Simulation summary

HSE06 run on HfO2 (Pca21), Ti on Hf's site next to Zr on Hf's site, charge +1, spin 1/2, about C1 symmetry, nucleus: Hf with 7 O at 2.09 to 2.23 Å, 2.14 Å from the atom with the most spin (remark: hardly checked against measurements for such a metal; a lower, rearranged state exists; the electron may be partly the host's own; the isotropic part lacks core polarization) finished: isotropic ¹⁷⁷Hf hyperfine coupling a = -17.5 MHz, axial ¹⁷⁷Hf hyperfine coupling b (A∥ = a + 2b) = -0.57 MHz
rev-vdW-DF2 run on hydroxylated (101) face of α-cristobalite SiO2 with 4.9 OH nm⁻² present as single silanols, band of the antisymmetric Ti-Cl stretch of Cl bonded to Ti (mixed with the bend of OH bonded to Hf and Ti; skeletal bend at Ti bonded to three Cl and two O; the lower in wavenumber of 2 such; one mode per cell) at the reacting site after the step Hf-O-H* + TiCl4 → Hf-O-TiCl3* + HCl (earlier: HfCl4 binds at O-H and loses Cl as HCl, then H2O replaces the grafted group's Cl with OH, releasing HCl (three times)), 1.6 nm² supercell (remark: such values missed their lab check in r2SCAN+rVV10; the product may have lower forms) finished: harmonic wavenumber = 439 cm-1